DFT results

DFT (LDA) predicts that In2Ga3AlAsP5 (space group P1) has a volume of 21.8 A^3/atom.
DFT-PBEsol gives Mg6SeTe5 (space group Cm) a CBM effective mass of 0.19 m₀.